Simulation summary

rhombohedral LuCuO<sub>2</sub> (space group R-3m, no. 166) was studied in DFT (r2SCAN), where its formation energy equals -2.60 eV per atom. Within DFT (PBEsol), cubic K<sub>3</sub>AsS<sub>4</sub> (potassium tetrathioarsenate) (space group I-43m, no. 217) is found to have a formation energy of -0.87 eV per atom. Within DFT (PBEsol), rhombohedral Ba<sub>2</sub>La<sub>2</sub>ZnW<sub>2</sub>O<sub>12</sub> (space group R-3, no. 148) is found to have a formation energy of -2.83 eV per atom. Within hybrid DFT (HSE06), hexagonal Ta<sub>4</sub>Ir<sub>3</sub> (space group P6/mmm, no. 191) (remark: doubtful: it includes the strain energy of another functional's geometry) is found to have a formation energy of -0.61 eV per atom. Within DFT (PBEsol), rhombohedral Ti<sub>7</sub>In<sub>4</sub> (space group R-3m, no. 166) is found to have a formation energy of -0.09 eV per atom. rhombohedral GeSb<sub>2</sub>S<sub>4</sub> (space group R-3m, no. 166) was studied in rev-vdW-DF2, where its formation energy equals -0.15 eV per atom. rhombohedral Ti<sub>3</sub>CrN<sub>4</sub> (space group R-3m, no. 166) was studied in rMS-RPBEl (remark: doubtful: it includes the strain energy of another functional's geometry), where its formation energy equals -1.30 eV per atom. orthorhombic Nb<sub>2</sub>CoAl<sub>3</sub> (space group Cmmm, no. 65) was studied in DFT (PBEsol), where its formation energy equals -0.29 eV per atom. Sr2Mg2ZnAu3Al4 (space group Cm) was studied in DFT (r2SCAN), where its formation energy equals -0.54 eV per atom. Within DFT (PBEsol), orthorhombic AgFe<sub>2</sub>SbTe<sub>4</sub> (space group Ama2, no. 40) (remark: not the ground state) is found to have a formation energy of 0.22 eV per atom. tetragonal Ca<sub>2</sub>AgCuS<sub>2</sub>F<sub>2</sub> (space group P-4m2, no. 115) was studied in rSCAN (remark: doubtful: it includes the strain energy of another functional's geometry), where its formation energy equals -2.22 eV per atom. Within DFT (PBEsol), monoclinic Y<sub>2</sub>Si<sub>2</sub>Se<sub>7</sub> (space group C2/m, no. 12) is found to have a formation energy of -0.89 eV per atom. Within PET-OMat-S (machine-learned potential), trigonal Pt<sub>2</sub>Re<sub>2</sub>Se<sub>5</sub>Te<sub>3</sub> (space group P3m1, no. 156) (remark: doubtful: it includes the strain energy of another functional's geometry) is found to have a formation energy of 0.04 eV per atom. trigonal In<sub>2</sub>Al<sub>4</sub>Sb<sub>3</sub>As<sub>3</sub> (space group P3m1, no. 156) was studied in optPBE-vdW, where its formation energy equals -0.24 eV per atom. triclinic PbCd<sub>2</sub>ZnSe<sub>4</sub> (space group P1, no. 1) (58% unlike-species pairs, P1 ordering) was studied in DFT (LDA) (remark: doubtful: it includes the strain energy of another functional's geometry), where its formation energy equals -0.45 eV per atom. Within SCAN+rVV10, trigonal TiSnS<sub>2</sub>Se<sub>2</sub> (space group P-3m1, no. 164) is found to have a formation energy of -0.89 eV per atom. Within DFT (LDA), orthorhombic Ni<sub>2</sub>MoGe<sub>2</sub>Si<sub>4</sub> (space group C222, no. 21) (remark: doubtful: it includes the strain energy of another functional's geometry) is found to have a formation energy of -0.03 eV per atom. Within DFT (LDA), C12H10Cl2ZnN2O4 (space group P-1) (remark: doubtful: it includes the strain energy of another functional's geometry) is found to have a formation energy of -0.47 eV per atom. Within rev-vdW-DF2, CuAsSe4 (space group C2/m) is found to have a formation energy of -0.02 eV per atom. LiB3S5 (space group P1) was studied in DFT (r2SCAN), where its formation energy equals -0.67 eV per atom. orthorhombic VMoPtNi (space group Pmmm, no. 47) was studied in RPA@PBEsol (remark: doubtful: it includes the strain energy of another functional's geometry), where its formation energy equals -0.30 eV per atom. orthorhombic AuBiOS (space group Cmme, no. 67) was studied in DFT (LDA) (remark: doubtful: it includes the strain energy of another functional's geometry), where its formation energy equals -0.77 eV per atom. monoclinic Ta<sub>2</sub>Sn<sub>2</sub>S<sub>6</sub>TeSe (space group Cm, no. 8) was studied in DFT (r2SCAN), where its formation energy equals -0.73 eV per atom. orthorhombic AgSnBi (space group Fddd, no. 70) was studied in SG4 (remark: doubtful: it includes the strain energy of another functional's geometry), where its formation energy equals -0.03 eV per atom. Within DFT (r2SCAN), La4PdO8 (space group Cmmm) is found to have a formation energy of -2.91 eV per atom. Within DFT (r2SCAN), LiO2 (space group Pnnm) is found to have a formation energy of -0.95 eV per atom. trigonal AsAlNSb (space group P3m1, no. 156) was studied in PET-OMat-S (machine-learned potential), where its formation energy equals 0.41 eV per atom. monoclinic Sc<sub>3</sub>GaO (space group C2/c, no. 15) was studied in DFT (r2SCAN), where its formation energy equals -1.58 eV per atom. trigonal SrCaAu<sub>2</sub>Pb<sub>2</sub> (space group P-3m1, no. 164) was studied in PET-OMat-S (machine-learned potential), where its formation energy equals -0.57 eV per atom. Within PET-OMat-S (machine-learned potential), orthorhombic PdCo<sub>3</sub>B<sub>2</sub> (space group Fmm2, no. 42) is found to have a formation energy of -0.11 eV per atom. Within hybrid DFT (HSE06), hexagonal Lu<sub>2</sub>AsTe (space group P-6m2, no. 187) (remark: doubtful: it includes the strain energy of another functional's geometry) is found to have a formation energy of -1.48 eV per atom. Within RPA@r2SCAN, CaBiAsO6 (space group P312) is found to have a formation energy of -1.73 eV per atom.